[r2SCAN+rVV10] rutile TiO₂ with 1 Ti replaced by Al and 1 O by F in a supercell of 8 formula units, lowest-energy config. found, (110) film, ε_biaxial = +2%, SG P1 (remark: not checked against measurements): average length of the bonds to aluminum = 1.920 Å, minimum Al bond distance d_min = 1.893 Å, effective number of neighbours coordinating aluminum = 5.9, maximum aluminum offset with respect to its site in the ideal structure = 0.04 Å, average length of the bonds to titanium = 1.950 Å, minimum Ti bond distance d_min = 1.801 Å
[r2SCAN+rVV10] 180° domain wall on the (112̄0) plane in wurtzite Al₀.₉₁₇Lu₀.₀₈₃N, armchair-type inversion domain boundary, one disorder realization with 240 sites: mean bond length d_av of Al away from the domain wall = 1.899 Å, mean bond length d_av of Lu away from the domain wall = 2.133 Å, mean Al bond length at the domain wall = 1.892 Å, mean Lu bond length at the domain wall = 2.158 Å
[r2SCAN+rVV10] the 180° domain wall on (10-10) in wurtzite Al0.833Y0.167N, the zigzag inversion boundary IDB*, one random arrangement of 216 sites: mean bond length d_av of Al away from the domain wall = 1.912 Å, mean bond length d_av of Y away from the domain wall = 2.251 Å, mean Al bond length at the domain wall = 1.905 Å, mean Y bond length at the domain wall = 2.254 Å
[r2SCAN+rVV10] perovskite CaTiO3 with 2 La for Ca and 2 Al for Ti in 8 formula units, one quasi-random cell, stress-free, space group P1 (remark: not checked against measurements): average length of the bonds to aluminum = 1.912 Å, minimum Al bond distance d_min = 1.884 Å, effective number of neighbours coordinating aluminum = 6, maximum aluminum offset with respect to its site in the ideal structure = 0.03 Å, maximum oxygen offset with respect to its site in the ideal structure = 0.49 Å
[r2SCAN+rVV10] 180° domain wall on the (101̄0) plane in wurtzite Al₀.₆₆₇Sc₀.₁₆₇Y₀.₁₆₇N, zigzag inversion domain wall IDB*, one random distribution of the alloying elements, 216 sites in the model: mean bond length d_av of Al away from the domain wall = 1.920 Å, mean bond length d_av of Sc away from the domain wall = 2.114 Å, mean bond length d_av of Y away from the domain wall = 2.251 Å, mean Al bond length at the domain wall = 1.913 Å, mean Sc bond length at the domain wall = 2.125 Å, mean Y bond length at the domain wall = 2.254 Å
[r2SCAN+rVV10] the 180° domain wall on (11-20) in wurtzite Al0.667Sc0.333N, the armchair inversion boundary, one random arrangement of 240 sites: mean bond length d_av of Al away from the domain wall = 1.911 Å, mean bond length d_av of Sc away from the domain wall = 2.076 Å, mean Al bond length at the domain wall = 1.907 Å, mean Sc bond length at the domain wall = 2.085 Å
[r2SCAN+rVV10] (La, Al) co-substituted perovskite SrTiO₃ (1 La on Sr sites and 1 Al on Ti sites per 4 formula units), (001) epilayer commensurately strained on SrVO₃, most stable atomic arrangement identified, sp. gr. P2 (remark: not checked against measurements; for one orientation of the dopants): average length of the bonds to aluminum = 1.908 Å, minimum Al bond distance d_min = 1.889 Å, effective number of neighbours coordinating aluminum = 6, maximum aluminum offset with respect to its site in the ideal structure = 0.00 Å, maximum oxygen offset with respect to its site in the ideal structure = 0.35 Å
[r2SCAN+rVV10] (La, Al) co-substituted perovskite SrTiO₃ (1 La on Sr sites and 1 Al on Ti sites per 4 formula units), (001) epilayer commensurately strained on LaNiO₃, most stable atomic arrangement identified, sp. gr. P2 (remark: not checked against measurements; for one orientation of the dopants): average length of the bonds to aluminum = 1.904 Å, minimum Al bond distance d_min = 1.882 Å, effective number of neighbours coordinating aluminum = 5.9, maximum aluminum offset with respect to its site in the ideal structure = 0.00 Å, maximum oxygen offset with respect to its site in the ideal structure = 0.36 Å
[r2SCAN+rVV10] 180° domain wall on the (112̄0) plane in wurtzite Al₀.₇₅₀Ga₀.₂₅₀N, armchair-type inversion domain boundary, one disorder realization with 240 sites: mean bond length d_av of Al away from the domain wall = 1.891 Å, mean bond length d_av of Ga away from the domain wall = 1.940 Å, mean Al bond length at the domain wall = 1.884 Å, mean Ga bond length at the domain wall = 1.934 Å
[r2SCAN+rVV10] rutile TiO₂ with 1 Ti replaced by Al and 1 O by F in a supercell of 8 formula units, (101) epilayer commensurately strained on IrO₂, most stable atomic arrangement identified, sp. gr. P1 (remark: not checked against measurements; for one orientation of the dopants): average length of the bonds to aluminum = 1.899 Å, minimum Al bond distance d_min = 1.883 Å, effective number of neighbours coordinating aluminum = 6, maximum aluminum offset with respect to its site in the ideal structure = 0.03 Å, average length of the bonds to titanium = 1.938 Å, minimum Ti bond distance d_min = 1.794 Å
[r2SCAN+rVV10] 180° domain wall on the (101̄0) plane in wurtzite Al₀.₆₆₇Mg₀.₂₂₂Ta₀.₁₁₁N, zigzag inversion domain wall IDB*, one random distribution of the alloying elements, 216 sites in the model: mean bond length d_av of Al away from the domain wall = 1.904 Å, mean bond length d_av of Mg away from the domain wall = 2.059 Å, mean bond length d_av of Ta away from the domain wall = 1.964 Å, mean Al bond length at the domain wall = 1.900 Å, mean Mg bond length at the domain wall = 2.063 Å, mean Ta bond length at the domain wall = 1.947 Å
[r2SCAN+rVV10] the 180° domain wall on (11-20) in wurtzite AlN, the armchair inversion boundary: mean bond length d_av of Al away from the domain wall = 1.889 Å, mean Al bond length at the domain wall = 1.882 Å, d_mean(Al) at the domain-wall-motion transition state = 1.878 Å